First-principles data

Q: What does DFT (r2SCAN) give for Ni15Zn12Al2As2 in P2/m?
A: The average volume per atom is 12 Å³/atom.